Simulation summary

As2CuO6 (space group C2/m)
functional: r2SCAN
density: 5.75 g/cm³
energy above competing phases: -11 meV/atom
cohesive energy: 4.12 eV/atom